| Compound | Space group | Case | Functional | Remark | Result | expt. |
|---|---|---|---|---|---|---|
| Hf2WTiTe8 | #12 | - | HSE06 hybrid DFT | doubtful: it includes the strain energy of another functional's geometry | formation energy -0.62 eV atom⁻¹ | - |
| V3Ru | #63 | - | r²SCAN+SOC | - | mean atomic volume 13.2 Å^3/atom | - |
| MnRhAs | #186 | (11-20) surface, 6.0 Å film | HSE06 hybrid DFT | doubtful: it includes the strain energy of another functional's geometry | surface energy per unit area 1.15 J/m^2 | - |
| AuSn2Bi | R-3m | - | r2SCAN meta-GGA | - | formation energy 0.01 eV atom⁻¹ | - |
| AlCu | - | (010) film, about 8 Å thick (on the ordered crystal's own axes), with Ti for the outermost Al | HSE06 hybrid DFT | - | calculated electronic band gap 0.00 eV | - |
| ZnVO3 | #63 | (010) surface, 15.2 Å film | r2SCAN meta-GGA | - | highest spin magnetic moment among all atomic sites 0.802 μB | - |
| MgAl2O4 | #160 | - | DFT (PBEsol) | - | mean electronic dielectric constant ε_∞ 3.177; orientationally averaged refractive index in the long-wavelength limit 1.782; linear birefringence (e-ray index minus o-ray index) -0.004 | MgAl2O4 (Fd-3m): electronic permittivity = 3 (square of refractive index); MgAl2O4 (spinel, Fd-3m): refractive index = 1.719 (ceramic, at 546 nm) |
| Pt2AgGa | P4/mmm | neutral Ga vacancy, 32-atom cell | r2SCAN meta-GGA | - | N(E) within ~0.4 eV of E_F 0.270 states/eV per atom | - |
| Ag3Sn | #139 | neutral Sn vacancy, 32-atom cell, Ag-rich | BEEF-vdW | doubtful: it includes the strain energy of another functional's geometry | formation enthalpy 0.46 eV | - |
| Ti4Nb3 | #139 | (101) surface, 9.7 Å film | HSE06 hybrid DFT | doubtful: it includes the strain energy of another functional's geometry | surface energy per unit area 1.98 J/m^2 | - |
| RhZn2Al6 | P-62m | (10-10) surface, 12.3 Å film | DFT-LDA | - | work function 4.33 eV | - |
| Sc5PtAu4 | #123 | - | DFT (PBEsol) | - | formation energy -0.90 eV atom⁻¹ | - |
| Ta6MoC7 | #12 | neutral C vacancy (site 3 of 4), 42-atom cell, from the pure elements | HSE06 hybrid DFT | doubtful: it includes the strain energy of another functional's geometry | formation enthalpy 0.23 eV | - |
| CaMg6Y | #123 | Zn substituting for Mg (site 1 of 2), 1 in 24 | MS0 | doubtful: it includes the strain energy of another functional's geometry | substitutional energy -0.07 eV | - |
| Ir5Rh4 | #139 | (001) surface, 7.6 Å film | HSE06 hybrid DFT | - | N(E) within ~0.2 eV of E_F 1.254 states/eV per atom | - |
| WAlO4 | #12 | (110) surface, 9.7 Å film | HSE06 hybrid DFT | - | calculated electronic band gap 2.24 eV | - |
| SrAg6As2 | #123 | neutral As vacancy, 36-atom cell | MN15-L | - | N(E) within ~0.4 eV of E_F 0.287 states/eV per atom | - |
| Bi2S2Te | #160 | - | DD-r²SCANH | - | calculated widest gap in the density of states around E_F 1.171 eV; calculated HOMO-LUMO gap 1.171 eV | - |
| Ba8Mg | I4/mmm | - | HSE06 hybrid DFT | - | N(E) within ~0.2 eV of E_F 0.873 states/eV per atom | - |
| Cs2ThI6 | P-3m1 | Br substituting for I, 1 in 18 | HSE06 hybrid DFT | - | calculated widest gap in the density of states around E_F 4.111 eV; calculated HOMO-LUMO gap 4.111 eV | - |
| Ti5MnIr6 | Immm | Pd substituting for Ir (13-fold site), 1 in 12 | vdW-DF-cx | - | N(E) within ~0.4 eV of E_F 0.756 states/eV per atom; DOS spin polarization near E_F -12.39 %; M_tot per cell 4.47 μB; highest spin magnetic moment among all atomic sites 2.939 μB | - |
| ZnTa2O6 | P42/mnm | C substituting for O (site 1 of 2), 8.33% C | r2SCAN meta-GGA | doubtful: two programs disagree under PBEsol | highest spin magnetic moment among all atomic sites 1.030 μB | - |
| Zr2RuZn3 | #166 | neutral antisite Zr on the Ru sublattice, 24-atom cell | r²SCAN+SOC | - | N(E) within ~0.4 eV of E_F 0.800 states/eV per atom | - |
| KIrS2 | #164 | (11-20) surface, 14.7 Å film | optB88-vdW | - | calculated electronic band gap 0.49 eV | - |
| Ti2Mo2Ru | #139 | (110) surface, 4.4 Å film | DFT (PBEsol) | - | calculated electronic band gap 0.00 eV | - |
| PtBi2Se | R-3m | - | TM | doubtful: it includes the strain energy of another functional's geometry | formation energy -0.21 eV atom⁻¹ | - |
| Ir2PdSn4 | R-3m | - | HSE06 hybrid DFT | - | calculated electronic band gap 0.00 eV | - |
| Ba2GeTe5 | #8 | neutral Te interstitial, 32-atom cell, from the pure elements | HSE06 hybrid DFT | doubtful: it includes the strain energy of another functional's geometry | formation enthalpy 0.83 eV | - |
| Ca4Au5In | P4/mmm | - | DFT (PBEsol) | - | formation energy -0.65 eV atom⁻¹ | - |
| CoCr2Te4 | - | thin film exposing the (001) face, about 12 Å thick (on the ordered crystal's own axes), with S for the outermost Te | PBEsol+DMFT | - | largest long-lived d-shell local moment in the paramagnetic state 3.533 μB; max. d-shell μ_inst 3.744 μB | - |
| LiScPb2O6 | #146 | - | HSE06 hybrid DFT | - | calculated HOMO-LUMO gap 2.260 eV | - |
| AgPbSeF | #129 | - | MACE-MPA-0 (machine-learned potential) | - | mean atomic volume 21.1 Å^3/atom | - |